Computed values

1. CsNaSnF6 (P312): r2SCAN E(VB) − E(VB−1) 0.00 eV
2. C5H6N2O4 (P-1): r2SCAN+rVV10 E(VB) − E(VB−1) 0.23 eV
3. KNaHgTe2 (I-4m2): r2SCAN+rVV10 E(VB) − E(VB−1) 0.36 eV
4. Nd2Hf2O5S2 (I4/mmm): r2SCAN E(VB) − E(VB−1) 0.00 eV
5. beta-lithium sodium sulfate: r2SCAN E(VB) − E(VB−1) 0.00 eV
6. Rb2KInH6 (Fm-3m): r2SCAN E(VB) − E(VB−1) 0.00 eV
7. KBi(C2O4)2·5H2O (Fdd2): r2SCAN+rVV10 E(VB) − E(VB−1) 0.23 eV
8. Ca2YGaTe5 (Cmc21): r2SCAN+rVV10 E(VB) − E(VB−1) 0.00 eV
9. Na3Ho2ScTe6 (C2/m): r2SCAN+rVV10 E(VB) − E(VB−1) 0.00 eV
10. C2H2AgN3 (P-1): r2SCAN+rVV10 E(VB) − E(VB−1) 0.02 eV
11. BaAgSeBr (R-3m): r2SCAN+rVV10 E(VB) − E(VB−1) 0.00 eV
12. Sr3Al2N4 (C2/c): r2SCAN E(VB) − E(VB−1) 0.04 eV
13. CsGeP (P63mc): r2SCAN+rVV10 E(VB) − E(VB−1) 1.05 eV
14. CsNbS6 (Cc): r2SCAN+rVV10 E(VB) − E(VB−1) 0.00 eV
15. Cs5Ga3Se7 (C2/m): r2SCAN+rVV10 E(VB) − E(VB−1) 0.06 eV
16. sodium germanide (P21/c): r2SCAN E(VB) − E(VB−1) 0.00 eV
17. Ga2SnSe4 (Cccm): r2SCAN+rVV10 E(VB) − E(VB−1) 0.48 eV
18. Rb3MgH5 (I4/mcm): r2SCAN E(VB) − E(VB−1) 0.63 eV
19. Tl3TeF (Pm-3m): r2SCAN+rVV10 E(VB) − E(VB−1) 1.29 eV
20. C13H11FO4 (P-1): r2SCAN+rVV10 E(VB) − E(VB−1) 0.01 eV
21. Rb2USe2S2 (Immm): r2SCAN+rVV10 E(VB) − E(VB−1) 0.76 eV
22. RbK2AsO4 (I-42m): r2SCAN E(VB) − E(VB−1) 0.02 eV
23. C5H6O3 (P212121): r2SCAN+rVV10 E(VB) − E(VB−1) 0.00 eV
24. α-potassium tetrabromozincate: r2SCAN+rVV10 E(VB) − E(VB−1) 0.03 eV